Calculated properties

r²SCAN gives the (010) surface of Fe5PtPdNi3 (Amm2) (3.6 Å film) a work function of 4.6 eV.

MACE-MPA-0 (machine-learned potential) gives a neutral H interstitial in La2AsTe (R-3m) (28-atom cell, from the pure elements) a formation energy E_f of -0.2 eV.

HSE06 predicts that the cubic PdZn3 (1 1 1) surface (Pm-3m) (4.4 Å thin film) (remark: doubtful: it includes the strain energy of another functional's geometry) has an E_surf of 0.8 J/m².

HSE06 predicts that a neutral Sr_{i} center in triclinic SrZn3Ga9 (P-1) (relative to the pure elements, supercell of 26 atoms) (remark: doubtful: it includes the strain energy of another functional's geometry) has a formation energy E_f of 0.7 eV.